Computed values

| compound | space group | system | theory | energy relative to the unstrained cell [meV/atom] | mean in-plane stress, positive in tension [GPa] |
|---|---|---|---|---|---|
| C15 YIr₂ | - | -1% equibiaxial strain in (001) | PET-MAD-S 1.6 (machine-learned potential) | 2.590 | -2.325 |
| Sc₂InAlN₄ | P2/m, monoclinic | -1.5% equibiaxial strain in (001) | DFT (LDA) | 8.133 | -8.103 |
| Ga6SeS5 | Cm | +2% biaxial strain in the (100) plane | SevenNet-l3i5+D3(BJ) (machine-learned potential) | 2.889 | 1.027 |
| Pb₂NbZrO₆ | P4/mmm, tetragonal | +1% equibiaxial strain in (001) | CHGNet 0.3.0 (machine-learned potential) | 2.954 | 3.124 |